DFT results

Rh3Si (space group I4/mcm) by HSEsol -> calculated bandgap 0.00 eV